First-principles data

r²SCAN+rVV10 predicts that SrInSnBi in Pmmm has an elastic tensor component C11 of 67.5 GPa, an elastic tensor component C12 of 31.2 GPa, an elastic tensor component C13 of 34.9 GPa, an elastic tensor component C22 of 61.4 GPa, an elastic tensor component C23 of 33.8 GPa and an elastic tensor component C33 of 58.2 GPa.
r2SCAN meta-GGA predicts that Fe3Al8 in C2/c has an elastic tensor component C46 of -12.1 GPa.
r²SCAN+rVV10 gives C7H7Cl2NO2S in P-1 an elastic tensor component C11 of 17.5 GPa, an elastic tensor component C12 of 9.5 GPa, an elastic tensor component C13 of 10.3 GPa, an elastic tensor component C22 of 14.9 GPa, an elastic tensor component C23 of 9.9 GPa and an elastic tensor component C33 of 25.8 GPa.
r2SCAN meta-GGA predicts that Fe5Co2 in I4/mmm has an elastic tensor component C11 of 290 GPa, an elastic tensor component C12 of 157 GPa, an elastic tensor component C13 of 144 GPa, an elastic tensor component C33 of 283 GPa, an elastic tensor component C44 of 132 GPa and an elastic tensor component C66 of 133 GPa.
r2SCAN meta-GGA gives Sc6N5 in C2/m an elastic tensor component C44 of 129 GPa, an elastic tensor component C55 of 132 GPa, an elastic tensor component C66 of 138 GPa, an elastic tensor component C15 of 11.3 GPa, an elastic tensor component C25 of -5.8 GPa and an elastic tensor component C35 of 1.5 GPa.
r²SCAN+U gives Mn5CrO8 in C2/m an elastic tensor component C46 of 15.5 GPa.
r2SCAN meta-GGA gives SrLa2GeN4 in Cmcm an elastic tensor component C11 of 178 GPa, an elastic tensor component C12 of 59.7 GPa, an elastic tensor component C13 of 63.0 GPa, an elastic tensor component C22 of 176 GPa, an elastic tensor component C23 of 75.1 GPa and an elastic tensor component C33 of 233 GPa.
r2SCAN meta-GGA gives SrYAuS3 in Cmcm an elastic tensor component C44 of 1.7 GPa, an elastic tensor component C55 of 26.8 GPa and an elastic tensor component C66 of 39.0 GPa.